Computed values

| Crystal | Symmetry | Case | Theory | Remark | Substitution energy [eV] |
|---|---|---|---|---|---|
| SrCu2O2 | Fddd | Ba at the Sr position, 1/6 substitution | PBE+D3(BJ) | doubtful: it includes the strain energy of another functional's geometry | 0.29 |
| GeSb2Te4 | R-3m | Sn substituting for Ge, 1 in 4 | PET-MAD-S 1.6 (machine-learned potential) | - | -0.62 |
| ScAlN2 | R-3m | Pb at the Sc position, +2% biaxial strain in the (0001) plane (cubic {111}), 1 in 8 substituted | DFT (PBE) | doubtful: it includes the strain energy of another functional's geometry | 8.30 |
| SrCd2As2 | P-3m1 | Sc at the Sr position, 1 in every 6, with +1.2% equibiaxial strain parallel to (0001) in the ordered crystal's frame | DFT (PBE) | doubtful: it includes the strain energy of another functional's geometry | 1.58 |
| MgHg2STe2 | P3m1 | Sb at the Mg position, 1/4 substitution | DFT (LDA) | doubtful: it includes the strain energy of another functional's geometry | 2.99 |
| InGa2BP4 | P3m1 | Cd at the In position, 1/4 substitution | PET-OMat-S (machine-learned potential) | - | 0.50 |
| PbSn4SeTe4 | Fmm2 | Sb substituting for Te (site 2 of 4), 1 in 12 | DFT (PBE) | doubtful | 1.09 |
| WMoSe4 | P-6m2 | Fe substituting for Mo, 1 in 4 | PET-OMat-S (machine-learned potential) | doubtful: it includes the strain energy of another functional's geometry | 1.99 |
| ZrAl3 | C2/m | Ga substituting for Al (site 3 of 3), 1 in 24 | MACE-MPA-0 (machine-learned potential) | - | -0.01 |
| CaN2 (calcium diazenide) | I4/mmm | P at the N position, 1/16 substitution | DFT (PBE) | - | 0.77 |
| GeSb2S4 | R3m | Ga substituting for Ge, 1 in 4 | r2SCAN+rVV10 | doubtful: it includes the strain energy of another functional's geometry | -0.41 |
| tetragonal cesium superoxide | - | Ba at the Cs position, 1/8 substitution | DFT (LDA) | doubtful: it includes the strain energy of another functional's geometry | -3.48 |
| HgZn3S4 | Pm | Sb at the S position (site 3 of 4), +2% biaxial strain in the (010) plane ({11-20} of the parent hexagonal lattice), 1 in 16 substituted | DFT (LDA) | doubtful: it includes the strain energy of another functional's geometry | 2.85 |
| TiO2 (titanium dioxide) | I41/amd | In at the Ti position, (001)-oriented, in-plane biaxial strain of +2.4%, 1 of 8 sites doped | DFT (PBEsol) | - | 7.35 |
| SrSi2 | P4132 | Pb substituting for Si, 1 in 16 | DFT (PBEsol) | - | 0.80 |
| Sr2PdO3 | Immm | Au substituting for Pd, 1 in 5 | DFT (PBEsol) | - | 1.03 |